{"formula": "rutile (TiO2)", "case": "-0.5% biaxial strain in the (001) plane", "measured": "unstrained TiO2 (rutile, P42/mnm): highest zone-centre phonon = 826 cm⁻¹ (single crystal, B2g mode)", "xc": "Buckingham (force field)", "remark": "without LO-TO splitting", "highest-frequency Γ mode without LO–TO splitting [cm⁻¹]": 885}
{"formula": "MgZnTe2", "sg": "#156", "case": "+3% biaxial strain in the (11-20) plane", "xc": "PBEsol", "remark": "without LO-TO splitting", "highest-frequency Γ mode without LO–TO splitting [cm⁻¹]": 248}
{"formula": "ZnCr2O4", "sg": "#141", "xc": "PET-OMat-S (machine-learned potential)", "remark": "doubtful", "Voigt–Reuss–Hill shear modulus [GPa]": 85.22, "Hill Young's modulus EH [GPa]": 219.5, "ν_VRH": 0.288, "polycrystalline longitudinal sound velocity [km s⁻¹]": 7.504, "transverse wave speed cT in a polycrystalline solid [km s⁻¹]": 4.096, "Debye temperature from elastic constants [K]": 613.4}
{"formula": "Ge3SiO8", "sg": "#65", "xc": "PET-OMat-S (machine-learned potential)", "average volume per atom [Å^3/atom]": 9.3}
{"formula": "cubic InN", "measured": "InN (wurtzite, P63mc): bulk modulus = 144 GPa (X-ray diffraction)", "xc": "rev-vdW-DF2", "bulk elastic modulus [GPa]": 123}
{"formula": "In6P4SbAs", "sg": "C2", "case": "+1.8% shear strain between [100] and [010]", "xc": "PBE", "mean nearest-neighbor separation [Å]": 2.615, "shortest P–neighbor distance in the first coordination shell [Å]": 2.583, "largest P–ligand distance in the first coordination shell [Å]": 2.624}
{"formula": "Bi2RuFeO6", "sg": "Pmm2", "xc": "LDA", "remark": "doubtful", "net magnetic moment μ [μB per atom]": 0.33}
{"formula": "MoSeTe", "sg": "P-6m2", "xc": "MACE-MPA-0+D3(BJ) (machine-learned potential)", "Voigt–Reuss–Hill shear modulus [GPa]": 26.37, "Hill Young's modulus EH [GPa]": 66.93, "elastic stiffness coefficient c11 [GPa]": 133.9, "elastic stiffness coefficient c12 [GPa]": 33.78, "elastic stiffness coefficient c13 [GPa]": 19.24, "elastic stiffness coefficient c33 [GPa]": 59.64}
{"formula": "tetragonal SrC2", "sg": "I4/mmm", "xc": "GW (G0W0 from PBE)", "computed direct band gap [eV]": 4.386}
{"formula": "Co3Au3Sn2", "sg": "#160", "case": "at 6 GPa", "xc": "LAK", "remark": "doubtful", "average volume per atom [Å^3/atom]": 17.8}
{"formula": "Sc2Ga2AlN5", "sg": "I4mm", "xc": "PBE", "hole conductivity effective mass (directional harmonic mean) [m_0]": 0.374}
{"formula": "BaSc2ZrO6", "sg": "#123", "xc": "PBEsol", "remark": "without LO-TO splitting", "highest-frequency Γ mode without LO–TO splitting [cm⁻¹]": 824}